monoclinic CsNa2SSe3Ta in Cm was studied in DFT (PBEsol), where its average distance from S to the nearest atom equals 2.260 Å and its average distance from Se to the nearest atom equals 2.405 Å.